First-principles data

In$_2$Ni$_3$Se$_2$ [R-3m] by GGA-PBEsol => formation energy -0.35 eV atom⁻¹
PtLi$_3$Ge$_2$ [P-3m1] by r²SCAN => formation energy -0.51 eV atom⁻¹
ReP [P-6m2] by r²SCAN => formation energy -0.15 eV atom⁻¹
CaC$_7$ [Cmmm] by GGA-PBEsol => formation energy -0.07 eV atom⁻¹